First-principles data

At the r2SCAN level, LaAlSi (space group P-6m2, #187) shows a wavelength of the reflectance dip of 520 nm and a dip reflectivity R_dip of 39 %.

According to r2SCAN+rVV10, TlCa3I8 (space group R-3m, #166) has a wavelength of the reflectance dip of 600 nm and a dip reflectivity R_dip of 9 %.

At the r2SCAN level, Ba2ScO4 (space group I4/mmm, #139) shows a wavelength of the reflectance dip of 540 nm and a dip reflectivity R_dip of 4 %.

According to r2SCAN, Sr2Rh3CuGa4 (space group P-4m2, #115) has a wavelength of the reflectance dip of 500 nm and a dip reflectivity R_dip of 53 %.

According to r2SCAN, La2Ni4Zn5 (space group Fmmm, #69) has a wavelength of the reflectance dip of 570 nm and a dip reflectivity R_dip of 49 %.

At the r2SCAN+rVV10 level, In3Se (space group Cmmm, #65) shows a wavelength of the reflectance dip of 560 nm and a dip reflectivity R_dip of 51 %.

At the r2SCAN+rVV10 level, La4P3 (space group R-3m, #166) shows a wavelength of the reflectance dip of 730 nm and a dip reflectivity R_dip of 23 %.

According to r2SCAN, CrTiN2 (space group R-3m, #166) has a wavelength of the reflectance dip of 530 nm and a dip reflectivity R_dip of 29 %.

At the r2SCAN level, Mg3AlSn2 (space group Cmmm) shows a wavelength of the reflectance dip of 740 nm and a dip reflectivity R_dip of 61 %.

At the r2SCAN level, NbCo4Ag (space group F-43m, #216) shows a wavelength of the reflectance dip of 500 nm and a dip reflectivity R_dip of 52 %.

At the r2SCAN+rVV10 level, Tl4TeSe2 (space group Cmcm, #63) shows a wavelength of the reflectance dip of 570 nm and a dip reflectivity R_dip of 32 %.

At the r2SCAN level, Sc4Rh2PtSn (space group R-3m, #166) shows a wavelength of the reflectance dip of 530 nm and a dip reflectivity R_dip of 30 %.